bare Ge(100) in the p(2×2) buckled-dimer reconstruction, surface Ge atom (bonded to 3 Ge, and to C of the adsorbate; 0.5 Å below the adsorbate-free surface's top heavy atom) beside intact adsorbed hexafluoroacetylacetone (enol), θ = 0.78 nm⁻²
functional: r2SCAN ΔSCF on r2SCAN+rVV10 geometries
remark: its lab check passed, but had no case like this; a 3p hole stands in for the 3d one
Ge 3d5/2 core-level binding energy (CLBE, from the surface's pre-adsorption vacuum level, aligned to one measured peak): 33.79 eV
Ge 3d5/2 relative binding energy (substrate line set to zero): -0.01 eV
initial-state component of the Ge 3d5/2 binding energy shift with respect to the substrate line: -0.15 eV
final-state component of the Ge 3d5/2 CLS (referenced to the substrate line): 0.14 eV

amorphous Ga2O3, O atom (bonded to 3 Ga; 2.42 Å from the defect) at an O vacancy (charge +2; the missing O was bonded to 3 Ga; nearest metals Ga at 1.6 Å, Ga at 2.1 Å, Ga at 2.2 Å, Ga at 3.1 Å and Ga at 3.3 Å)
functional: r2SCAN
remark: not checked against measurements; a learned potential made the glass; includes a lasting rearrangement of the glass; without the cell's charged background, about 0.2 eV higher per unit of positive charge; with the core hole its sign may differ
initial-state ΔBE(O 1s) vs. the O mean in the defect-free film: -0.13 eV
initial-state O 1s core-level binding energy shift relative to the same atom in the defect-free structure: -0.07 eV

atomic Ir on IrSi(011), Si termination, axis convention b < a < c, precovered by 15.3 Si per nm², surface cell area 1.57 nm²
functional: r2SCAN+rVV10//rev-vdW-DF2
remark: the same calculation in rev-vdW-DF2 missed its lab check on clean surfaces; the surface itself rearranges; an adsorbed state may be short-lived; the layer is metastable
ΔE$_{form}$ vs. Ir(s): -1.19 eV
coverage-induced change in adsorption energy from the clean surface (positive if weaker): -2.52 eV

the reaction Ni(CH2CHCH2)2* → Ni(CH2CHCH2)* + CH2CHCH2* on Al/Ni-terminated NiAl(110) precovered with 12.8 Al per nm², 0.94 nm² cell
functional: r2SCAN+rVV10//rev-vdW-DF2
remark: the same calculation in rev-vdW-DF2 missed its lab check on clean surfaces' barriers; the surface itself rearranges
activation energy from the adsorbed reactant: 0.08 eV
transition-state energy referenced to the vapor-phase reactant: -1.97 eV

gaseous TiHF2, name: difluorohydridotitanium
functional: binary-encounter-Bethe (BEB) theory on Hartree-Fock orbitals with an ωB97M-V threshold
remark: not checked against measurements
total electron-impact ionization cross section Q$_{ion}$(10 eV): 0.0178 Å²
total electron-impact ionization cross section Q$_{ion}$(12 eV): 0.115 Å²
total electron-impact ionization cross section Q$_{ion}$(15 eV): 0.521 Å²

($\bar{1}$11)-oriented hydroxylated monoclinic HfO$_{2}$ with 2.3 terminal OH per nm² and 2.3 bridging OH per nm², one impact of a neutral 25 eV Ar atom, normal-incidence trajectory, lateral offset 0.89 Å from O (1.8 Å below top) and 1.97 Å from O (1.3 Å below top), T = 0 K, depths from the top host atom (positive into the slab)
functional: r2SCAN molecular dynamics
remark: the total energy wasn't well conserved; one trajectory, not a mean
potential energy gain after 1.2 fs: -0.03 eV
potential energy gain after 7.1 fs: -0.05 eV
potential energy gain after 13 fs: 0.15 eV
potential energy gain after 18.9 fs: 1.58 eV
potential energy gain after 26.3 fs: 8.31 eV
potential energy gain after 33.4 fs: 13.21 eV

the reaction Ti(N(CH3)2)3Cp(g) + SiH3CH3(g) → TiSi(s) + 3 CH3NCH2(g) + 5/2 C2H4(g) + CH4(g)
functional: ωB97M-V with measured sublimation enthalpies and rev-vdW-DF2's formation energy of the solid
remark: this method missed its lab check
ΔH_298K for the reaction: 2.86 eV

the reaction SiH4* → SiH3* + H* on Ir(111) precovered with 1.9 acac per nm², 1.61 nm² cell, acac: acetylacetonate
functional: optB88-vdW//rev-vdW-DF2
remark: the same calculation in rev-vdW-DF2 missed its lab check on clean surfaces' barriers; an adsorbed state may be short-lived; it may split as it lands; the path may rise further; only an estimate, as no saddle converged
activation energy from the adsorbed reactant: 0.16 eV

amorphous indium-gallium oxide (1:5 In:Ga), O atom (bonded to 3 Ga; 2.78 Å from the defect) at an O vacancy with two H 4.2 and 7.2 Å away (charge +2; as one H on metal and a hydroxyl; the missing O was bonded to 3 Ga; the metals nearest to the vacant site are Ga at 1.9 Å, Ga at 2.2 Å, Ga at 2.3 Å, Ga at 3.0 Å and Ga at 3.0 Å)
functional: LAK on r2SCAN geometries
remark: such values missed their lab check; a learned potential made the glass
nuclear quadrupole coupling constant C_Q of ¹⁷O: 6.54 MHz

SiO2 on the polar faces of 4H-SiC, O atom (bonded to 2 Si at 1.61 to 1.75 Å with an angle of 127°; 2.6 Å from the defect's centre; 0.8 Å into the amorphous SiO2 from the interface at the Si face (0001) of 4H-SiC) at a C vacancy (charge -2; 1.3 Å into the 4H-SiC from the interface at the Si face (0001) of 4H-SiC) in a stack
functional: HSE06 ΔSCF
remark: atoms' shifts narrowly missed their lab check; one small model of the interface
ΔBE(O 1s) vs. the interior mean of defect-free amorphous SiO$_{2}$: -2.88 eV

a shorted capacitor of wurtzite Al0.67Sc0.33N (0001) between Mo(110) electrodes, 8 cation planes thick, ordered alloy with zigzag chains of the rarer cation, bcc Mo strained to fit the film, abrupt single-domain model, with 1/3 N removed for each outermost cation at its top interface, polarized away from the top interface
functional: RPBE on r2SCAN+rVV10 geometries
remark: the same calculation in HSE06 missed its lab check
electron injection barrier at the electrode from which the polarization points away: 0.72 eV
Φ$_{n}$ (P pointing toward the interface): 1.31 eV
p-type SBH (polarization away from the interface): 2.28 eV
hole barrier Φ$_{h}$ at the interface with positive bound polarization charge: 1.69 eV

amorphous In-Ga-Zn oxide (In:Ga:Zn = 3:1:1), O atom (neighbours Ga at 1.90 Å (which has 5 O), In at 2.01 Å (4 O), In at 2.03 Å (5 O); 2.67 Å from the defect) at an O vacancy (charge 0; the missing O was bonded to 4 In; nearest metals In at 1.9 Å, In at 2.3 Å, In at 2.6 Å, In at 2.6 Å and In at 2.8 Å)
functional: LAK on r2SCAN geometries
remark: such values missed their lab check; a learned potential made the glass; it may ionize in a larger cell
nuclear quadrupole coupling constant C_Q of ¹⁷O: 5.11 MHz
electric field gradient asymmetry parameter: 0.20

HZO (HfZrO$_{4}$) (Pc), nitrogen incorporated on the oxygen sublattice complexed with silicon incorporated on the hafnium sublattice (NO–SiHf), polar orthorhombic phase, Hf and Zr in alternate (001) planes, charge +2, at a 4-fold site of O, C1 symmetry, local vibrational mode: the 2nd highest of 4
functional: r2SCAN
fractional contribution of the defect's silicon atom to the kinetic energy of the mode: 0.39
fraction of the mode's kinetic energy on one O atom 1.64 Å from the defect Si atom: 0.36
fraction of the mode's kinetic energy on one O atom 1.66 Å from the defect Si atom: 0.15

a single Co adatom on Ru(0001) with Bi in a quarter of its top layer
functional: transition-state theory on PBEsol
remark: not checked against measurements; the adatom is metastable, as it's lower once it enters or rearranges the surface; the clean slab's structure differs between functionals; the added element's arrangement is assumed
hop frequency per pathway in the easiest direction at 25 °C: 0.00043 s⁻¹
hop frequency per pathway in the easiest direction at 100 °C: 0.73 s⁻¹
hop frequency per pathway in the easiest direction at 250 °C: 3600 s⁻¹
hop frequency per pathway in the easiest direction at 400 °C: 400000 s⁻¹

Ag substituting for Al at the Σ3 (111)[1-10] symmetric tilt grain boundary in CsCl-type RhAl, one solute atom per 0.61 nm²
functional: RPBE
remark: not checked against measurements; the fracture surfaces are metastable
change in Griffith work of interfacial separation per solute atom (Rice-Wang, negative if embrittling), solute at the energetically preferred site on either fracture surface: -0.63 eV

hydroxylated α-Al2O3(0001), with 15.3 bridging OH per nm², C atom (in C4H12N2Sb; bonded to 3 H and N; one of 4 alike) of the adsorbed product of the step O-H* + Sb(NMe2)3 → O-Sb(NMe2)2* + HNMe2, coverage 0.73 per nm²
functional: r2SCAN on r2SCAN+rVV10 geometries
remark: the product may have lower forms
initial-state Bader charge of C (no core hole): 0.35 e
CLS_max − CLS_min for C 1s over like atoms (initial state): 0.30 eV

amorphous In-Ga-Zn oxide (In:Ga:Zn = 1:2:1), Zn atom (bonded to 5 O; 3.26 Å from the defect) at an O vacancy (charge +2; the missing O was bonded to 1 In, 1 Ga and 1 Zn; nearest metals Zn at 2.5 Å, In at 2.8 Å, Ga at 2.9 Å, Ga at 3.2 Å and Zn at 3.3 Å)
functional: LAK on r2SCAN geometries
remark: such values missed their lab check; a learned potential made the glass
⁶⁷Zn quadrupolar coupling constant C_Q: 22.3 MHz

the reaction SiCH3* → CH3* + Si* on Mo/Si-terminated tetragonal MoSi2(110)
functional: r2SCAN+rVV10//rev-vdW-DF2
remark: the same calculation in rev-vdW-DF2 missed its lab check
activation energy from the adsorbed reactant: 1.22 eV

extra O atom at an interstitial site near the SiO$_{2}$/Si$_{3}$N$_{4}$ interface, amorphous Si$_{3}$N$_{4}$ layer, 1.4 Å away from interface 2, bonded to 2 silicon atom(s) when the charge is +2 and 2 when it is -2
functional: HISS
remark: one site in one model; shallow levels aren't counted; includes a wider rearrangement of the stack; the defect moves or rebonds away from this site; its depth differs with its charge
q(E$_{F}$ = E$_{VBM}$), a-Si$_{3}$N$_{4}$: 2 e
stable charge q with the Fermi energy at the amorphous Si$_{3}$N$_{4}$ conduction-band edge: -2 e

bare Cu(110), ordered monolayer of the carboxylic acid C5H10O2 (R-COOH → RCOO* + ½ H2, R = butyl), 5.58 molecules per nm², 1 per cell
functional: r2SCAN+rVV10 on rev-vdW-DF2 geometries
remark: not checked against measurements; a thicker slab binds a little more weakly
grafting energy per molecule from the vapour onto the ungrafted surface (favourable when negative): -1.67 eV

SnS-type monolayer of Ge$_{2}$SSe (Ge and S above, Ge and Se below), homogeneous polarization reversal with the lattice held fixed, at the saddle point
functional: r2SCAN+rVV10
remark: not checked against measurements
shortest Ge-S bond distance (Ge coordination number 5): 2.35 Å
d$_{max}$(Ge–S) for 5-coordinated Ge: 3.31 Å
shortest Ge-Se bond distance (Ge coordination number 5): 2.46 Å
d$_{max}$(Ge–Se) for 5-coordinated Ge: 3.34 Å

polar Pca2₁ phase of HfO$_{2}$ with 6.25 cat.% Sn, (111)-oriented film at +2% epitaxial strain, biaxial, one Hf$_{30}$Sn$_{2}$O$_{64}$ special quasirandom structure, uniform switching in which polar layers become spacers and vice versa
functional: PBEsol
remark: not checked against measurements
ΔE$_{sw}$ (switching barrier): 45.1 meV per formula unit
ΔE between final and initial polarization states, E$_{final}$ − E$_{initial}$, with dopants kept on their original sites: 0.0 meV per formula unit
P$_{s}$ = ΔP/2 along the c axis: 45.8 μC cm⁻²

amorphous 4:1:1 indium-gallium-zinc oxide, In atom (bonded to 6 O; 3.80 Å from the defect) at an O vacancy with one H 2.9 Å away (charge -1; as H on metal; the missing O was bonded to 3 In and 1 Zn; the metals nearest to the vacant site are In at 1.9 Å, In at 2.1 Å, Zn at 2.2 Å, In at 2.2 Å and In at 3.6 Å)
functional: HSE06 on r2SCAN geometries
remark: such values missed their lab check, which had only other elements; a learned potential made the glass; it may ionize in a larger cell; metals trap two of the electrons, and in HSE06 such forms are almost never as stable as charge +1
¹¹⁵In quadrupolar coupling constant C_Q: 377 MHz

structurally amorphous Co$_{20}$Si$_{80}$, melt-quenched, ferromagnetic initial moments, static lattice
functional: LDA + Kubo-Greenwood on PBEsol geometries
remark: the same calculation in PBEsol missed its lab check on glasses; such Si-rich glasses come out far too low; not fully relaxed; a learned potential made the glass
spin-resolved residual resistivity, spin parallel to the initial moments: 390 μΩ-cm
residual resistivity of the antiparallel spin channel taken alone: 390 μΩ-cm